First-principles data

| Compound | Symmetry | Method | Calculated electronic band gap [eV] |
|---|---|---|---|
| rhombohedral F₂Ru₃S₅ | R3̄ | r2SCAN+rVV10 | 0.30 |